Computed values

With r2SCAN, we obtain for CGeSi6 in Cm, monoclinic a cell volume per atom of 17.6 Å^3/atom. With HSE06, we obtain for a HgMnSeTe(11-20) slab in P3m1, trigonal (d_slab = 4.4 Å) (remark: not the ground state; doubtful: this k-mesh is coarse for a metal) an electron affinity of 3.71 eV. With PBEsol, we obtain for a LiMgSn(110) slab in F-43m, cubic (d_slab = 6.7 Å) a WF of 3.48 eV. With PBEsol, we obtain for the point defect N_O in alpha-AlLiO2 in R-3m, rhombohedral (biaxial ε∥ = -0.75% in (0001) ({111} in cubic indices), 1/14 substitution) a ΔE_sub of 5.95 eV. Calculations on the (11-20) surface of InGaPAs in R3m (8.1 Å film) with HSE06 yield an IP of 5.49 eV. Calculations on ZrTiN2 in P4/mmm with MACE-MPA-0 (machine-learned potential) yield an E_form of -1.68 eV atom⁻¹. With PBEsol, we obtain for a slab cut parallel to the (001) plane of AsCo2Ga (film thickness ~9 Å, plane indexed on the ordered lattice, Fe replacing the outermost Co atoms) a WF of 4.38 eV. With PBEsol, we obtain for a MoTaW(110) slab in I4mm, tetragonal (d_slab = 4.5 Å) an E_surf of 3.22 J/m². With HSE06, we obtain for F5VZn in C2/c, monoclinic a magnetic moment per atom of 0.29 μB/atom. With MACE-MPA-0 (machine-learned potential), we obtain for the (001) surface of NiB in Cmcm (7.4 Å film) an E_surf of 2.82 J/m². Calculations on a 2D slab of Hf3S4SeTe with r2SCAN yield an IP of 6.06 eV. Calculations on a Nb5Te4(001) slab in I4/m, tetragonal (d_slab = 5.5 Å) with PBEsol yield a WF of 4.14 eV. With LDA, we obtain for the point defect Ge_As (site 2 of 5) in As5GaIn5P in P3m1, trigonal (sublattice concentration 1/15) a ΔE_sub of 1.15 eV. Calculations on Fe2MnNi3 in Pmmm, orthorhombic with PET-OMat-S (machine-learned potential) yield a minimum optical phonon frequency ω_min at the Γ point (imaginary modes negative) of 92.87 cm^-1. Calculations on Si2TiZr in P21/m, monoclinic with optB86b-vdW yield a calculated band-gap energy of 0.00 eV. With PBE, we obtain for the neutral point defect Ta_i in PbS2Ta in P63/mmc, hexagonal (32-atom supercell) a mean density of states in a window of roughly ±0.4 eV centred on EF of 0.317 states/eV per atom.